First-principles data

SrHN (space group Cmcm) by HSE06 => calculated minimum vertical band gap 2.361 eV
W3Mo4 (space group I4/mmm), Vac_Mo^0 (site 1 of 2), 35-atom supercell by HISS => average DOS within approximately ±0.4 eV of the Fermi level 0.398 states/eV per atom
ordered Hf0.5Zr0.5Zn2(100) surface (space group Immm), thickness t = 4.3 Å by HSE06 => calculated energy band gap 0.00 eV
V7Ru(100) surface (space group I4/mmm), thickness t = 4.2 Å by r²SCAN => specific surface energy 2.89 J/m²
Hf2Co2In (space group P4/mbm) by HSE06 (remark: doubtful: it includes the strain energy of another functional's geometry) => ΔEf -0.16 eV/atom
TlInTiF6 (space group Cm) by HSEsol => calculated largest spacing between adjacent energy levels near the Fermi level 3.585 eV, calculated E_LUMO − E_HOMO 3.585 eV
La2Te5 (space group P21/m), P substituting for Te (site 5 of 5), 1 in 20 by MVS => average DOS within approximately ±0.4 eV of the Fermi level 0.192 states/eV per atom
Sr3ScTa2O9 (space group P-3m1), neutral Sc-on-Sr antisite (site 2 of 2), 30-atom cell, from the pure elements by r2SCAN+SOC (remark: doubtful: it includes the strain energy of another functional's geometry) => formation enthalpy 2.49 eV
MgSc2MnO6 (space group R-3) by LDA => maximum local spin moment 2.866 Bohr magnetons
Sc3Ru3Ge2Si(10-10) surface (space group P-62m), thickness t = 6.0 Å by WC => E_vac − EF 3.63 eV
HfNiZn11 (space group P-1), neutral O interstitial, 26-atom cell by r²SCAN => average DOS within approximately ±0.4 eV of the Fermi level 0.283 states/eV per atom
Mg2Pt6B (space group Fm-3m), Ca substituting for Mg, 1 in 8 by r2SCAN+SOC (remark: doubtful: it includes the strain energy of another functional's geometry) => ΔE_sub -0.37 eV
corundum-type In2O3 (space group R-3c), Li substituting for In, 1 in 12 by PBEsol => net spin magnetisation per cell 2 Bohr magnetons, maximum local spin moment 0.319 Bohr magnetons
LaCoGa6 (space group P4/mmm), Al_Ga (next to 2 Co and 3 Ga), 1 in every 24 substituted by HSE06 => ΔE_sub -0.19 eV
MoMnIrSi (space group F-43m) by SevenNet-l3i5 (machine-learned potential) => ΔEf -0.38 eV/atom
CaMnIn4Se8 (space group R3m), Si_In (6-fold site), 1 in every 8 substituted by r²SCAN => ΔE_sub 1.69 eV
Y3Co2Sn3(010) surface (space group C2/m), thickness t = 8.6 Å by HSE12s => average DOS within approximately ±0.2 eV of the Fermi level 0.511 states/eV per atom
Sb4As2TeS3 (space group Cm) by r2SCAN+D4 (remark: doubtful: it includes the strain energy of another functional's geometry) => ΔEf -0.20 eV/atom
Sr3HfV2O9 (space group P-3m1), Bi_V, 1 in every 4 substituted by PBEsol => ΔE_sub 5.37 eV
V3Au2(110) surface (space group I4/mmm), thickness t = 6.5 Å by r²SCAN => mean nearest-neighbour distance 2.532 Å, vertical distance between the film's topmost and bottommost nuclei 4.525 Å, min. internuclear distance 2.418 Å
PdAl2 (space group Fm-3m), Pt_Pd, doped with 25% platinum by LDA+SOC (remark: doubtful) => average DOS within approximately ±0.4 eV of the Fermi level 0.327 states/eV per atom
CuVO3 (space group Cm), (010) surface, 11.0 Å film by PBEsol => ionization energy 4.72 eV
Hf2MoPt (space group P4/mmm), W_Hf, 1 in every 16 substituted by optB88-vdW => average DOS within approximately ±0.4 eV of the Fermi level 0.635 states/eV per atom
SrPt2As2(010) surface (space group P21/c), thickness t = 4.5 Å by r²SCAN => mean nearest-neighbour distance 2.604 Å, vertical distance between the film's topmost and bottommost nuclei 2.734 Å, min. internuclear distance 2.477 Å
SrY2S3(11-20) surface (space group P-3m1), thickness t = 7.9 Å by HSE06 => average DOS within approximately ±0.2 eV of the Fermi level 0.392 states/eV per atom
RhCoPt2 (space group R-3m), (11-20) surface, 8.1 Å film by r²SCAN (remark: doubtful) => specific surface energy 2.18 J/m²
Ca3Pd2 (space group P4/mbm), Vac_Ca^0 (4-fold site), 30-atom supercell by r²SCAN => average DOS within approximately ±0.4 eV of the Fermi level 0.440 states/eV per atom
Au4In2SnSb (space group I4/mmm), (100) surface, 14.0 Å film by r2SCAN+D3(BJ)+SOC (remark: doubtful: it includes the strain energy of another functional's geometry) => specific surface energy 0.77 J/m²
Pt8In (space group I4/mmm), (100) surface, 4.2 Å film by r2SCAN+SOC => E_vac − EF 5.18 eV
Ta2WMo2Si3 (space group C2/c), W_Ta^0, 32-atom supercell by HSE06 => average DOS within approximately ±0.4 eV of the Fermi level 0.366 states/eV per atom
elpasolite Rb2NaCrF6(110) surface, thickness t = 5.9 Å by HISS => net spin moment 0.30 μB per atom
Ra2LuMoO6(110) surface (space group Fm-3m), thickness t = 5.9 Å by r²SCAN => average DOS within approximately ±0.2 eV of the Fermi level 0.536 states/eV per atom